We ran PBE on cadmium cobalt oxide (CdCoO2) (No. 26) and found that its electronic density of states near the Fermi level (within about 0.2 eV) is 0.276 states/eV per atom, its spin polarization near the Fermi level is -82.40 % and its highest spin magnetic moment among all atomic sites is 2.681 μB.